* HfTiSiGe [Pmmm]: SCAN density of states within about 0.4 eV of the Fermi level 0.507 states/eV per atom
* Sn2GeSeTe2(11-20) slab [P3m1], 4.3 Å thick layer: PBE electron affinity 3.8 eV